harmonic transition-state theory on rev-vdW-DF2 predicts that splitting of RuCl₂(CO)₂* into RuCl₂(CO)* and CO* on the (0001) face of ruthenium with preadsorbed oxygen at 9.8 × 10¹⁴ cm⁻² (1.02 nm² cell) (remark: this method missed its lab check on clean surfaces' barriers; the barrier may be too high, as the path starts above the reactants' lowest state) has a 200 °C forward rate constant, log10(k/s⁻¹) of 2.7, a 300 °C forward rate constant, log10(k/s⁻¹) of 4.5 and a 400 °C forward rate constant, log10(k/s⁻¹) of 5.8.
harmonic transition-state theory on RPBE//rev-vdW-DF2 gives the H-transfer step from adsorbed CH2OH to the Mo(110) surface, CH2OH* → HCHO* + H* a 200 °C forward rate constant, log10(k/s⁻¹) of 7.7, a 300 °C forward rate constant, log10(k/s⁻¹) of 8.6, a 400 °C forward rate constant, log10(k/s⁻¹) of 9.3 and a log10 of the backward rate constant in site⁻¹ s⁻¹ at 300 °C and unit coverages of -1.7.